First-principles data

thallium palladium selenide (Tl<sub>2</sub>Pd<sub>5</sub>Se<sub>6</sub>) (P4<sub>2</sub>/mnm) by r2SCAN meta-GGA -> shear modulus 12 GPa, Young's modulus 34 GPa
scandium gold antimonide (Sc<sub>2</sub>Au<sub>3</sub>Sb<sub>3</sub>) (Imm2) by HSE06 hybrid DFT -> calculated band gap 0.35 eV
Hf<sub>2</sub>(CN<sub>2</sub>)F<sub>6</sub> (Cmmm) by r2SCANh -> electronic permittivity 2.46, lowest optical vibration at Γ 29 cm⁻¹, highest vibration at Γ, with the longitudinal shift 2357 cm⁻¹
lanthanum lutetium vanadium oxide (LaLuV<sub>2</sub>O<sub>6</sub>) (Pmc2<sub>1</sub>), temperature: 300 by Boltzmann equation in PET-OMat, on a structure that the potential relaxed and DFT didn't -> share of the lattice thermal conductivity that is tunnelling between modes at 300 K by the Boltzmann equation in a learned potential 19.75 %, share of the heat-carrying phonons' scattering that is by four-phonon collisions at 300 K by the Boltzmann equation in a learned potential 8.5 %, free path beyond which half of the heat is carried at 300 K by the Boltzmann equation in a learned potential 19.8 nm, lattice thermal conductivity along a at 300 K by the Boltzmann equation in a learned potential 2.36 W/(m K), lattice thermal conductivity along b at 300 K by the Boltzmann equation in a learned potential 3.33 W/(m K), lattice thermal conductivity along c at 300 K by the Boltzmann equation in a learned potential 2.98 W/(m K)
B<sub>4</sub>AsP<sub>3</sub> (P-43m) by HSE06 hybrid DFT -> formation energy -0.39 eV per atom
SrMg<sub>3</sub>GeN<sub>4</sub> (P4<sub>2</sub>/m) by r2SCAN meta-GGA -> density 4.10 g/cm³, energy above competing phases 7 meV/atom, cohesive energy 4.22 eV/atom
gallium aluminum oxide (GaAlO<sub>3</sub>) (Pnma) by a fit to the RPA's screening (on r2SCAN's bands) -> inverse range of the screening 1.46 Å⁻¹
PtCu6Au (Fm-3m) by r2SCAN meta-GGA -> shear modulus 66 GPa, Young's modulus 177 GPa
LaSc3C3 (R3c) by HSEsol -> static dielectric constant 55.2
ThRu<sub>4</sub>As<sub>10</sub>P<sub>2</sub> (Pmmm) by r2SCAN meta-GGA -> bulk modulus 144 GPa
Ta<sub>2</sub>WRu intermetallic (Fm-3m) by r2SCAN meta-GGA -> ratio of the second-greatest to the greatest of the three principal plasma energies 1, share of sunlight that a flat surface absorbs 38 %, transmittance of daylight through a film 10 nm thick 10 %, plasmonic quality −ε1/ε2 at 633 nm 0.00, reflectance at 633 nm 66 %, contrast of the reflectance between polarisations at 633 nm 0 points
SnGe2I6 (R-3) by HSE06 hybrid DFT -> calculated least direct gap 2.51 eV